## gas-phase reaction RuCp2 + Si(NH2)4 → Ru(NHSi(NH2)3)Cp + CpH, second reactant: a molecular model of an amino group; surface modeled: silicon nitride
ωB97X-D3(BJ) results
remark: another of the model's groups binds in the highest saddle, which may lie too low
singlet TS entropy relative to isolated reactants (T = 298 K, p = 1 bar): -164.8 J/(mol K)
ΔE<sub>ZPE</sub> (singlet TS minus separated reactants): -8.6 kJ/mol

## vapor-phase exchange reaction of MoCl<sub>4</sub> with SiH<sub>3</sub>N(CH<sub>3</sub>)<sub>2</sub> yielding Mo(N(CH<sub>3</sub>)<sub>2</sub>)Cl<sub>3</sub> and SiH<sub>3</sub>Cl
ωB97X-D3(BJ) results
standard entropy of activation at 298 K (p° = 1 bar) on the triplet surface with respect to infinitely separated reactants: -197.4 J/(mol K)
zero-point correction to the triplet barrier height measured from the separated reactants: 8.7 kJ/mol